Computed values

Formula; Space group; Case; Functional; Unit-cell parameter a [angstrom]; Unit-cell parameter c [angstrom]; Calculated density [g/cm^3]; Average nearest-neighbor distance [angstrom]; Shortest bond length from Rh to its first coordination sphere [angstrom]; Maximum distance from Rh to its first-shell neighbors [angstrom]
Ru₅Rh; P3̄m1, #164; -2.4% biaxial strain parallel to (0001); PBE; 2.658; 26.17; 12.62; 2.642; 2.658; 2.709